crystal  symmetry  system  method  result
orthorhombic Ir₄Ni₂Pd₃  Immm, no. 71  -  r2SCAN  density ρ 16.28 g/cm3; average distance from each atom to its closest neighbor 2.616 Å; lattice parameter a 3.764 Å; unit cell dimension b 8.002 Å; lattice parameter c 8.166 Å; mean bond length at the Ni site for 12-fold coordination 2.682 Å
Ti6Ni7Al16  Fm-3m  Co substituting for Ni (site 1 of 2), 1 in 7  SevenNet-l3i5 (machine-learned potential)  ΔE_sub -0.11 eV